First-principles data

Within r²SCAN+rVV10, amorphous Si92Mg8 oxynitride with 17% N (remark: a learned potential made the glass) is found to have an optical dielectric constant of 2.49 and a static dielectric constant of 4.91. amorphous Al37Ta35Hf28 oxide was studied in r²SCAN+rVV10 (remark: a learned potential made the glass), where its optical dielectric constant equals 3.86 and its static dielectric constant equals 14.6. Within r²SCAN+rVV10, Si0.78Al0.22O0.329N1.041 glass (remark: a learned potential made the glass) is found to have an optical dielectric constant of 3.74 and a static dielectric constant of 8.44. Si23C20N31H26 glass (2.621 g/cm3) was studied in r²SCAN+rVV10 (remark: a learned potential made the glass), where its optical dielectric constant equals 4.37 and its static dielectric constant equals 7.80. Within r²SCAN+rVV10, Si50Se50 glass (remark: a learned potential made the glass) is found to have an optical dielectric constant of 6.40 and a static dielectric constant of 8.11. 40.8Nb2O5·49.3SiO2·9.9TiO2 glass was studied in r²SCAN+rVV10 (remark: a learned potential made the glass), where its optical dielectric constant equals 3.56 and its static dielectric constant equals 14.2. 37.7SnO2·18.2In2O3·32.5ZrO2·11.7Ga2O3 glass was studied in r²SCAN+rVV10 (remark: a learned potential made the glass), where its optical dielectric constant equals 4.28 and its static dielectric constant equals 16.6. Within r²SCAN+rVV10, Ge25Si11Se64 glass (remark: a learned potential made the glass) is found to have an optical dielectric constant of 6.09 and a static dielectric constant of 8.74. Within r²SCAN+rVV10, As35Sb12Te53 glass (remark: a learned potential made the glass) is found to have an optical dielectric constant of 17.0 and a static dielectric constant of 32.9. Within r²SCAN+rVV10, Ge49Te11Se40 glass (remark: a learned potential made the glass) is found to have an optical dielectric constant of 13.5 and a static dielectric constant of 25.2. 80SiO2·8.1Y2O3·11.9GeO2 glass was studied in r²SCAN+rVV10 (remark: a learned potential made the glass), where its optical dielectric constant equals 2.47 and its static dielectric constant equals 5.57. amorphous As12Se88 was studied in r²SCAN+rVV10 (remark: a learned potential made the glass), where its optical dielectric constant equals 7.51 and its static dielectric constant equals 9.59.